{"formula": "InN (P63mc) with S on 2.78% of the N sites (8.9×10²⁰ cm⁻³)", "case": "periodic array of neutral dopants, at the undoped r2SCAN lattice, site symmetry 3m", "xc": "r²SCAN", "remark": "not checked against measurements", "mean nearest-neighbor distance of S [Å]": 2.484, "shortest nearest-neighbor distance of S [Å]": 2.476, "longest nearest-neighbor distance of S [Å]": 2.510, "displacement of S from the lattice site [Å]": 0.04, "mean nearest-neighbor distance of the replaced atom in the undoped host [Å]": 2.163}